* an O vacancy with 2 N in place of 2 O beside it near the interface of orthorhombic HfO2(100) on amorphous SiO2, 0.7 Å into the orthorhombic HfO2 from interface 1: TASK (remark: one site in one model; the defect moves or rebonds away from this site; includes a wider rearrangement of the stack; the same calculation in HSE06 missed its lab check) (0/-2) charge transition level above the VBM of orthorhombic HfO2 4.88 eV